Simulation summary

hydroxylated hexagonal La₂O₃(0001) surface at a coverage of 10.0 OH nm⁻², C atom (in C2H6Al; bonded to 3 H and Al; one of 2 alike) of the adsorbed product of the step O-H* + AlMe3 → O-AlMe2* + CH4, coverage 0.83 per nm²; r2SCAN ΔSCF on r2SCAN+rVV10 geometries (remark: its lab check passed, but had no case like this; one of several forms of this termination; the surface is metastable, as it has a lower form; the product may have lower forms; a little less sure, as it converged slowly); C 1s binding energy (referenced to the vacuum level of the adsorbate-free surface, calibrated to one measured line): 287.24 eV
monoclinic ZrO₂ (space group P2₁/c, #14), La–Si defect pair (La_{Zr}–Si_{Zr}), charge 0, spin 1/2, about C1 symmetry, nucleus: Zr with 7 O at 2.03 to 2.24 Å, 2.22 Å from the atom with the most spin; PBEsol on HSE06 geometries (remark: a lower, rearranged state exists; the isotropic part is numerically unsure by about 3 MHz; the isotropic part lacks core polarization); a_iso(⁹¹Zr): 7.05 MHz
amorphous Ga2O3, metal with a share of the trapped electrons at interstitial H (charge -1; with two electrons trapped on metals); LAK ΔSCF on r2SCAN geometries (remark: not checked against measurements; a learned potential made the glass; without the cell's charged background, about 0.2 eV higher per unit of positive charge; some sites may ionize in a larger cell; most sites include a lasting rearrangement of the glass); average Ga 2p binding energy shift for 60 sites occupied by Ga, with respect to the Ga average in the defect-free film: -0.61 eV; lowest Ga 2p binding energy shift among 60 Ga sites with respect to the Ga average in the defect-free film: -1.67 eV; Ga 2p binding energy minus its mean over Ga atoms in the defect-free film, highest of 60 sites where the atom in question is Ga: 0.22 eV; Ga 2p core-level shift (CLS) averaged over the 45 sites with 3 O as bonded neighbours and referenced to the mean Ga binding energy in the defect-free film: -0.62 eV; Ga 2p core-level shift (CLS) averaged over the 14 sites with 4 O as bonded neighbours and referenced to the mean Ga binding energy in the defect-free film: -0.64 eV
Cu on a Si site at the Si-terminated CoSi₂(111)/N-terminated wurtzite AlN(0001̄) coincidence interface, one solute atom per 1.10 nm², matched at 9:13 surface cells, rotated by 13.9°, AlN strained by 0.7% and 0.7%; r2SCAN (remark: not checked against measurements; an idealized interface, with no sites tried inside the AlN; the conductor would break within itself first; includes a transfer of charge that parted faces wouldn't have); impurity segregation energy to the cleaved AlN face from substitutional solution in bulk CoSi₂ (negative favours segregation): -0.48 eV
clean Ir(111), ordered monolayer of the phosphonic acid C11H26NO3P (R-PO(OH)2 → RPO3H* + ½ H2, R = 11-aminoundecyl), 3.93 molecules per nm², 1 per cell; optB88-vdW on rev-vdW-DF2 geometries (remark: not checked against measurements; a thicker slab probably binds a little more strongly); ΔE_rxn per molecule (vs uncoated surface + gas, negative if favourable): -2.72 eV
the gas-phase protolysis SiH2I2 + HBr → SiH2BrI + HI; ωB97X-D3(BJ); entropy of activation at 298 K with respect to the free reactants (singlet channel, 1 bar standard state): -135.7 J/(mol K); zero-point energy of the singlet transition state relative to the separated reactants: -0.1 kJ mol⁻¹
β-ZrF₄(100) with one ZrF₄ adunit, reaction Zr(THF)2* + 4 F* → ZrF4(THF)2(g) at the added Zr atom (originally bonded to 6 F), 1.54 nm² cell; HSE06-D3(BJ)//r2SCAN+rVV10 (remark: not checked against measurements; a state may be metastable); ΔE_des of the etch product: 2.68 eV
EtOH adsorbed on AlN(10-10), with one OH on each top Al and one H on each top N, coverage 1.08 per nm², intact; RPBE-D3//r2SCAN+rVV10 (remark: not checked against measurements; the surface is metastable, as it has a lower form); electronic adsorption energy ΔE_ads, exothermic negative: -0.60 eV
a-In–Ga–Zn–O with cation ratio In:Ga:Zn = 3:1:1, Zn atom (with a share of the trapped electrons; neighbours O at 1.94, 2.10 and 2.41 Å; nearest metal Ga at 2.43 Å; 2.78 Å from the defect) at interstitial H (charge -1; as a hydroxyl; nearest metals In at 2.6 Å, Zn at 2.8 Å, In at 2.8 Å, In at 2.9 Å and In at 3.0 Å); HSE06 on r2SCAN geometries (remark: such values missed their lab check; a learned potential made the glass; it may ionize in a larger cell; metals trap two of the electrons, and in HSE06 such forms are almost never as stable as charge +1; includes a lasting rearrangement of the glass); ⁶⁷Zn quadrupole coupling constant (C_Q): -31.7 MHz; quadrupolar asymmetry: 0.72
amorphous oxide of In and Ga in the atomic ratio 1:5, O atom (bonded to 3 Ga at 1.91 to 1.94 Å), defect-free, quenched sample 8; r2SCAN with semicore states (remark: such values missed their lab check; a learned potential made the glass); ¹⁷O quadrupole coupling C_Q (eQV_zz/h): 4.28 MHz
monoclinic HfO2 (space group P21/c), Lu on Hf's site next to interstitial Li, charge +1, spin 1/2, about C1 symmetry, nucleus: Hf with 7 O at 2.04 to 2.22 Å, 2.14 Å from the atom with the most spin; HSE06 (remark: the isotropic part lacks core polarization); A_iso(¹⁷⁷Hf): -18.9 MHz; ¹⁷⁷Hf anisotropic hyperfine parameter b (A∥ = a + 2b): -0.74 MHz
(110)-oriented silicon with hydrogen surface termination outside the reaction site, band of the Si-Cl stretch of Cl bonded to Si (one mode per cell) at the reacting site after the step GeCl4(g) → GeCl3* + Cl* (at two bonded surface atoms (bare Si and bare Si)), 1.3 nm² cell; rev-vdW-DF2 (remark: the product may have lower forms); harmonic vibrational wavenumber ν̃: 501 cm-1
HfZrO₄ (space group Pc, #7), Y–vacancy defect pair (Y_{Hf}–V_{O}), polar orthorhombic phase, Hf and Zr in alternate (001) planes, charge 0, spin 1/2, on the O site with 2 Hf and 1 Zr at a mean 2.11 Å, about C1 symmetry, nucleus: Zr with 6 O at 2.03 to 2.22 Å, with the most spin; HSE06; f-projected spin magnetization within the atom's PAW sphere: 0.001 electrons
interstitial C near the interface of nitrided SiO2 on the polar faces of 4H-SiC, 5.6 Å into the amorphous SiO2 from interface 2, the C face, (000-1), of 4H-SiC against nitrided SiO2, bonded to 2 O + 1 Si at charge +2, bonded to 1 O + 2 Si at charge -2, Fermi level at the VBM of 4H-SiC, against graphite; HISS (remark: one site in one model; not checked against measurements); ΔE_f, charge state +1: 3.25 eV
CHC(a) → C2(a) + H(a) on the Ru(101̄5) surface with a preadsorbed oxygen density of 8.9 atoms/nm², 1.35 nm² cell; RPBE//rev-vdW-DF2 (remark: not checked against measurements; the layer rearranges into a higher form than its reference, and a lower one may exist; the search may have missed a lower arrangement of the layer); reaction energy E_rxn, non-interacting separate adsorbates: 0.69 eV
interstitial C at the coincidence heterointerface joining Al-terminated θ-phase CuAl₂(001) to N-terminated WC-structured TaN(0001), one solute atom per 1.08 nm², matched at 3:15 surface cells, rotated by 15°, TaN strained by 0.1% and -3.7%; r2SCAN (remark: not checked against measurements; an idealized interface, with no sites tried inside the TaN; the fracture surfaces are metastable; the conductor would break within itself first); bulk-to-free-surface segregation energy of an interstitial solute, bulk CuAl₂ to TaN fracture surface (negative ⇒ segregation favoured): -0.34 eV
bimolecular gas-phase exchange SiH₂I₂ + SiCl(CH₃)₃ → SiHClI₂ + SiH(CH₃)₃; r2SCAN-D4//ωB97X-D3(BJ) (remark: not checked against measurements); ΔH of reaction at 298 K: 26.6 kJ mol⁻¹
cubic RhAl (space group Pm3̄m, #221), Ca-for-Rh substitution, rich limits set by the pure elements or spontaneous vacancies, ignoring other compounds; PBEsol on r2SCAN geometries (remark: not checked against measurements; may not be converged with the cell's size); dissolution energy of Ca from bulk Ca (Rh-rich): 4.01 eV; dissolution energy of Ca from bulk Ca (Al-rich): 2.07 eV
gas-phase abstraction MoH2(EtCp)2 + H → MoH2(cyclo[C(CH2CH2)CHCHCHCH])(EtCp) + H2; r2SCAN-D4//ωB97X-D3(BJ) (remark: the same calculation in ωB97M-V missed its lab check on transition metals' reaction enthalpies); ΔH of reaction at 298 K: -24.8 kJ mol⁻¹
the reaction NO* → N* + O* on Al-terminated Ni2Al3(10-11); optB88-vdW//rev-vdW-DF2 (remark: the same calculation in rev-vdW-DF2 missed its lab check); E_TS − E_IS, with the adsorbed reactant as initial state: 0.02 eV
a Ga vacancy near the interface of Al2O3 on As-terminated In0.5Ga0.5As(001), 8.3 Å into the In0.5Ga0.5As from interface 1, the upper As-terminated (001) face of In0.5Ga0.5As against Al2O3, at a site bonded to 4 As; HISS (remark: one site in one model; a metastable level in HSE06; not converged with the cell's size; the same calculation in HSE06 missed its lab check); E(-2/-3) − E_V, with E_V of In₀.₅Ga₀.₅As: 0.73 eV
cubic Y₂O₃, Ca–Zr defect pair (Ca_{Y}–Zr_{Y}), charge -1, spin 1/2, on the Y site with 6 O at a mean 2.28 Å and the Y site with 6 O at a mean 2.28 Å, about C1 symmetry, nucleus: Y with 6 O at 2.27 to 2.33 Å, 3.82 Å from the atom with the most spin; HSE06; spin density integrated over the atom's Voronoi cell: 0.101 electrons; atomic s spin population ρ_s (PAW sphere): 0.005 electrons; local p-channel spin population (PAW-sphere projection): 0.010 electrons; atomic d spin population ρ_d (PAW sphere): 0.054 electrons; f-projected spin magnetization within the atom's PAW sphere: 0.002 electrons
diamond (C), As–Be defect pair (As_{C}–Be_{C}), charge 0, spin 1/2, about C3v symmetry, nucleus: C with 3 C at 1.52 Å and 1 As at 1.80 Å, 1.8 Å from the atom with the most spin, mean of 3 alike; DD-PBE0 on HSE06 geometries; A_iso(¹³C): 7.41 MHz; dipolar part of the ¹³C hyperfine interaction, (A∥ − A_iso)/2: 2.85 MHz; spin density integrated over the atom's Voronoi cell: 0.021 electrons
gaseous W(CO)3, name: tricarbonyltungsten; G0W0@ωB97X-D3(BJ)//ωB97X-D3(BJ) (remark: not checked against measurements); binding energy of occupied level 1 counted down from the HOMO, degenerate levels counted once: 7.9 eV; binding energy of occupied level 2 counted down from the HOMO, degenerate levels counted once: 8.2 eV; binding energy of occupied level 3 counted down from the HOMO, degenerate levels counted once: 14.1 eV; binding energy of occupied level 4 counted down from the HOMO, degenerate levels counted once: 14.7 eV; binding energy of occupied level 5 counted down from the HOMO, degenerate levels counted once: 14.9 eV; binding energy of occupied level 6 counted down from the HOMO, degenerate levels counted once: 15.3 eV
4H-SiC, Sc–O defect pair (Sc_{Si}–Oᵢ), 4H polytype, charge +1, spin 1, on the quasi-cubic site of Si, about C1 symmetry, nucleus: Si with 1 O at 1.68 Å and 3 C at 1.84 to 1.86 Å, 2.63 Å from the atom with the most spin; DD-PBE0 on HSE06 geometries (remark: the ground state is unsure; the isotropic part lacks core polarization); isotropic hyperfine constant a(²⁹Si): -15.6 MHz; axial component b of the ²⁹Si hyperfine tensor (A∥ = a + 2b): -2.03 MHz
TaI₂ adsorbed on Al-terminated Al₃Ta(110) precovered with 9.3 C per nm², 1.4 nm² cell; r2SCAN+rVV10//rev-vdW-DF2 (remark: the same calculation in rev-vdW-DF2 missed its lab check on clean surfaces; the surface itself rearranges; the layer rearranges into a lower form than its reference; a pose with a barely broken bond is lower; an adsorbed state may be short-lived; the layer has a lower arrangement that the search missed; the search may have missed a lower arrangement of the layer; may include a further rebuilding of the surface); ΔE_f (vs. Ta(s), HI(g), H₂(g)): -4.76 eV
alpha-GaN, As–P defect pair (As_{N}–P_{N}), charge 0, C1 symmetry, local vibrational mode: the 3rd highest of 3, mainly a stretch of Ga-P, in a phonon gap; RPBE at r2SCAN's lattice (remark: its lab check passed, but had no case like this); ω_harm: 467 cm-1
bixbyite In₂O₃, Si–vacancy defect pair (Si_{In}–V_{O}), charge +3, C1 symmetry, local vibrational mode: the highest of 4; HSE06 at r2SCAN's lattice (remark: its lab check passed, but had no case like this); ω_harm: 854 cm-1
α-quartz SiO2 (space group P3221), P on Si's site next to Zr on Si's site, in its lowest form at each charge; r2SCAN (remark: not checked against measurements); minimum eigenvalue of the elastic dipole tensor P(q = +1), electron chemical potential at the VBM (positive for a defect that expands the host): -3.6 eV; median eigenvalue of P_ij for q = +1 and E_F = E_v (positive = lattice expansion): 3.7 eV; highest principal component of the elastic dipole tensor, P_max (charge state +1, Fermi level at the valence band maximum, positive for expansion of the host): 9.2 eV
a-In–Ga–Zn–O with cation ratio In:Ga:Zn = 2:3:1, O atom (bonded to 2 In and 2 Ga; to 1 In and 2 Ga without the defect; 2.95 Å from the defect) at interstitial H (charge -1; as a hydroxyl; nearest metals In at 2.6 Å, Ga at 2.8 Å, In at 2.9 Å, Ga at 3.0 Å and In at 3.1 Å); LAK on r2SCAN geometries (remark: such values missed their lab check; a learned potential made the glass; metals trap two of the electrons, and in HSE06 such forms are almost never as stable as charge +1; includes a lasting rearrangement of the glass); ¹⁷O quadrupole coupling C_Q (eQV_zz/h): 2.92 MHz
migration of the O atom deeper into Mo₃Si at its Si-terminated (110) surface, the most weakly bound atom of an adsorbed layer of 4.4 O atoms/nm² (3 per cell), with the others left on the surface, from its most stable site up to 2.15 Å deep to that 2.15 to 4.3 Å deep; rev-vdW-DF2 (remark: not checked against measurements; a host atom moved far off its site; not the effective barrier, as the route passes a lower minimum that would trap the atom); E_TS − E_IS without zero-point energy: 2.04 eV
the reaction Rh(cyclo[CH2CH2CHCHCH2CHCHCH])(Cp)* → Rh(Cp)* + cyclo[CH2CH2CHCHCH2CHCHCH]* on Rh(100); harmonic transition-state theory on rev-vdW-DF2 (remark: this method missed its lab check on barriers; an adsorbate's ring lies on the surface, and has nearly left its metal; close to its periodic image, so may depend on the cell's size; DFT didn't follow the whole path; an earlier saddle may be higher); log10(k_1/s⁻¹), forward step, T = 200 °C: 7.0; log10(k_1/s⁻¹), forward step, T = 300 °C: 7.9; log10(k_1/s⁻¹), forward step, T = 400 °C: 8.6